1. B2AsP (P-4m2, #115), hydrogen at an interstitial site: r2SCAN, against HSE06's band edges donor level below the CBM 1.13 eV, acceptor transition level relative to the valence band maximum 1.53 eV, energy separation between the deepest defect level and the nearest band edge 0.67 eV, ΔE_form(H_i, q = +1) at the VBM 2.32 eV
2. NbSiBi (P4/nmm, #129), (001) surface plane: DFT-r2SCAN surface energy γ 0.5 J/m2
3. Nb6I13F (Cc, #9): r2SCAN+rVV10 bulk modulus B_0 15 GPa
4. TlBiTe2 (thallium bismuth telluride) (R-3m, #166), non-spin-polarized: r2SCAN+rVV10 bulk modulus B_0 35 GPa
5. Hf3InB5 (P-6m2, #187): DFT-r2SCAN bulk modulus B_0 189 GPa
6. K4BaY6S12 (C2/m, #12): r2SCAN+rVV10 bulk modulus B_0 44 GPa
7. Cu4CoIn3Te8 (P-4): revTPSS mean atomic volume 29 Å³/atom
8. Cu3Ti3O8 (P4_332, #212), neutral missing oxygen atom, at the O-rich extreme: DFT-r2SCAN defect formation enthalpy ΔH_f 3.5 eV
9. TmLu3Al8 (R3m, #160): DFT-r2SCAN bulk resistivity at room temperature 23 uOhm cm
10. LiY3Sc4Si3Te (P4/nmm): DFT-r2SCAN (remark: the magnetic order is undecided) site magnetic moment (max.) 0.32 μB, spontaneous magnetization 0.13 T, absolute DOS spin polarization at E_F 45 %, energy gain of the FM state over the most stable alternative spin configuration 0.0 meV per magnetic atom
11. CaBi4Ti4O15 (Cmc21): DFT-r2SCAN density 7.19 g/cm^3, E_hull (compound itself excluded from the hull) -3 meV per atom, cohesive energy per atom 5.56 eV atom⁻¹
12. Zn3BeTe4 (Pmn21), (210) surface: r2SCAN+rVV10 surface energy γ 0.4 J/m2
13. LiScO2 (lithium scandate) (I4_1/amd, #141): DFT-HSE06 total magnetic moment per atom 0.0 Bohr magnetons per atom
14. Ti2W2AlC3 (P6_3/mmc, #194): DFT-PBEsol density 9.57 g/cm^3, E_hull (compound itself excluded from the hull) -5 meV per atom, N(E_F) 0.34 per eV per atom
15. GaCrMo2O8 (Cm, #8): r2SCAN+U formation energy per atom -2.1 eV atom⁻¹
16. SbB3S6 (R3, #146): r2SCAN+rVV10 formation energy per atom -0.4 eV atom⁻¹
17. MoSn16Ge8Si7 (P-4, #81): DFT-r2SCAN G 34 GPa, elastic modulus (E) 86 GPa
18. Sc2Hf3Si3 (P6_3/mcm, #193), (11-22) surface plane: DFT-r2SCAN workfunction 3.7 eV
19. Fe2Rh3Al (P-3m1, #164): DFT-r2SCAN theoretical E_gap 0.0 eV
20. CdZn2BeTe4 (I-4): r2SCAN+rVV10 mean atomic volume 28 Å³/atom
21. Tl2Ag5In5(SO4)12 (P2/m, #10), (011) surface plane: DFT-r2SCAN (remark: perhaps lowered by a distortion) surface energy γ 0.5 J/m2
22. ZrCu4Zn (F-43m, #216): DFT-r2SCAN bulk modulus B_0 148 GPa
23. V3(PO4)2 (vanadium(II) phosphate) (Cmc2_1, #36): r2SCAN+U G 51 GPa, elastic modulus (E) 131 GPa
24. NaCo12Ni8InGaB6 (F-43m, #216): DFT-r2SCAN density 8.21 g/cm^3, E_hull (compound itself excluded from the hull) 91 meV per atom, cohesive energy per atom 4.86 eV atom⁻¹, N(E_F) 0.64 per eV per atom
25. Ta3N5 (tantalum(V) nitride) (Cmcm, #63): DFT-r2SCAN total magnetic moment per atom 0.0 Bohr magnetons per atom
26. Sr3NTe (Pm-3m, #221), (110) surface plane: DFT-r2SCAN workfunction 2.7 eV
27. P4O6 (phosphorus trioxide) (P2_1/m, #11): r2SCAN+rVV10 theoretical E_gap 3.7 eV
28. Ac6GeTe5 (P-3m1, #164): rev-vdW-DF2 formation energy per atom -1.4 eV atom⁻¹
29. LiGeB6 (Cmce, #64): DFT-r2SCAN E_hull (compound itself excluded from the hull) -30 meV per atom
30. V4S5 (C2/m, #12): DFT-HSE06 theoretical smallest direct gap 1.02 eV
31. WF4 (tungsten tetrafluoride) (Immm, #71): r2SCAN+rVV10 density 6.76 g/cm^3, E_hull (compound itself excluded from the hull) 161 meV per atom, cohesive energy per atom 4.91 eV atom⁻¹ [observed: WF4 (phase not stated): cohesive energy 4.93 eV per atom (heats of formation)]
32. CsNb16Si4Te16 (C2/m): r2SCAN+rVV10 bulk modulus B_0 32 GPa